- BN [No. 42], [100]–[010] shear strain: +4.5%: DFT (LDA) conduction-band effective mass 0.45 m_0
- Cd3SbBr3 [No. 6]: MS-PBEl conduction-band effective mass 0.17 m_0
- SnZrSe2S2 [No. 81], under biaxial strain of +2.4% in the (110) plane: GLLB-SC conduction-band effective mass 0.63 m_0
- AlGa2Sb2P [No. 44]: r2SCAN+D4 conduction-band effective mass 0.26 m_0
- SrHOI [No. 12]: PBEsol+D3(BJ) conduction-band effective mass 0.31 m_0
- Ag4Ge2S4TeSe [No. 8]: DFT (r2SCAN) conduction-band effective mass 0.14 m_0
- PbHfSiO5 [C2/c]: DFT (r2SCAN) (remark: doubtful) conduction-band effective mass 1.38 m_0
- C2H4O2SSe [No. 7], at 4.5 gigapascals: HSE06+D3(BJ) conduction-band effective mass 0.82 m_0